Simulation summary

Q: What does harmonic transition-state theory on rev-vdW-DF2 give for the reaction Ru(cymene)(chd)* → Ru(chd)* + cymene* on Ru(0001) precovered with 5.0 H per nm² (1.59 nm² cell, chd: 1,3-cyclohexadiene, cymene: p-cymene) (remark: this method missed its lab check on clean surfaces' barriers; the search may have missed a lower arrangement of the layer; any barrier to entering the layer is left out; DFT didn't follow the whole path; may be too fast, as any rise to the separated fragments isn't counted)?
A: The common logarithm of the reaction probability per surface collision from the gas phase at 300 °C, layer blocking not included is 0.0.

Task: estimate the harmonic transition-state theory on optB88-vdW//rev-vdW-DF2 result for N2H4(ads) → NH2NH(ads) + H(ads) on Ir(111) at a Cl precoverage of 7.8 nm⁻² (surface cell area 1.03 nm²) (remark: the same calculation in rev-vdW-DF2 missed its lab check on clean surfaces' barriers; the barrier may be too high, as the path starts above the reactants' lowest state; the layer rearranges into a higher form than its reference, and a lower one may exist; the search may have missed a lower arrangement of the layer; any barrier to entering the layer is left out).
Answer: common logarithm of the reaction probability per surface collision from the gas phase at 300 °C, layer blocking not included -0.1

Q: What does harmonic transition-state theory on r2SCAN+rVV10//rev-vdW-DF2 give for the elementary step Si3H8* → SiH3SiH2SiH2* + H* on CoSi(100) (Co/Si termination) precovered with 1.9 cyclopentadienyl (Cp) per nm² (surface cell area 1.56 nm²) (remark: the same calculation in rev-vdW-DF2 missed its lab check on clean surfaces' barriers; the slab's lower magnetic state isn't used)?
A: The common logarithm of the reaction probability per surface collision from the gas phase at 300 °C, layer blocking not included is 0.0.

Q: What does harmonic transition-state theory on rev-vdW-DF2 give for the reaction CH3CH2OH* → CH3CH2O* + H* on Rh(111) precovered with 1.9 (Cp) per nm² (1.57 nm² cell) (remark: this method missed its lab check on clean surfaces' barriers; any barrier to entering the layer is left out)?
A: The common logarithm of the reaction probability per surface collision from the gas phase at 300 °C, layer blocking not included is -2.7.

Q: What does harmonic transition-state theory on rev-vdW-DF2 give for the reaction MoH2Cp2* → MoHCp2* + H* on Mo(321) precovered with 10.8 NH per nm² (1.67 nm² cell) (remark: this method missed its lab check on clean surfaces' barriers; no saddle, as the path falls straight to the products; may be too fast, as any rise to the separated fragments isn't counted)?
A: The common logarithm of the reaction probability per surface collision from the gas phase at 300 °C, layer blocking not included is -1.6.

Q: What does harmonic transition-state theory on RPBE//rev-vdW-DF2 give for the reaction MoCl4* → MoCl3* + Cl* on Si-terminated tetragonal MoSi2(112) precovered with 8.1 Cl per nm² (1.24 nm² cell) (remark: the layer has a lower arrangement that the search missed; the surface itself rearranges; may include a further rebuilding of the surface; no saddle, and the path may rise further; may be too fast, as any rise to the separated fragments isn't counted)?
A: The common logarithm of the reaction probability per surface collision from the gas phase at 300 °C, layer blocking not included is -45.9.

Task: estimate the harmonic transition-state theory on RPBE//rev-vdW-DF2 result for the reaction Ni(CH2CHCH2)2* → Ni(CH2CHCH2)* + CH2CHCH2* on Al/Ni-terminated NiAl(110) precovered with 2.1 CH3CH(CH2)CH3 per nm² (0.94 nm² cell) (remark: may be too fast, as any rise to the separated fragments isn't counted).
Answer: common logarithm of the reaction probability per surface collision from the gas phase at 300 °C, layer blocking not included -18.1

Task: estimate the harmonic transition-state theory on rev-vdW-DF2 result for the reaction SiH3Cl* → SiH2Cl* + H* on Si-terminated C54-TiSi2(111) precovered with 8.8 Br per nm² (1.36 nm² cell) (remark: this method missed its lab check on clean surfaces' barriers; the layer has a lower arrangement that the search missed; the barrier may be too high, as the path starts above the reactants' lowest state; the surface itself rearranges; counts from the reactant's rearranged layer; the top may be too high, as its layer is in a higher form than the reactant's; the search may have missed a lower arrangement of the layer; may include a further rebuilding of the surface; the layer is metastable).
Answer: common logarithm of the reaction probability per surface collision from the gas phase at 300 °C, layer blocking not included -16.9

Q: What does harmonic transition-state theory on RPBE//rev-vdW-DF2 give for the reaction RhCl(CO)2* → Rh(CO)2* + Cl* on Si-terminated MnP-type RhSi(011) (axes b < a < c) precovered with 7.6 Cl per nm² (surface cell area 1.58 nm²) (remark: the layer rearranges into a higher form than its reference, and a lower one may exist; any barrier to entering the layer is left out; may be too fast, as any rise to the separated fragments isn't counted)?
A: The common logarithm of the reaction probability per surface collision from the gas phase at 300 °C, layer blocking not included is -12.4.

Task: estimate the harmonic transition-state theory on r2SCAN+rVV10//rev-vdW-DF2 result for W(CH3)6* → W(CH2)(CH3)5* + H* on Si-terminated tetragonal WSi2(112) with 14.5 preadsorbed Si atoms/nm² (surface cell area 1.24 nm²) (remark: the same calculation in rev-vdW-DF2 missed its lab check on clean surfaces' barriers; the search may have missed a lower arrangement of the layer; a lower path, on which other bonds change too, may exist; the barrier may be too low, as DFT didn't follow the whole path; may be too fast, as any rise to the separated fragments isn't counted).
Answer: log10 of the reaction probability per gas-surface collision at 300 °C -14.4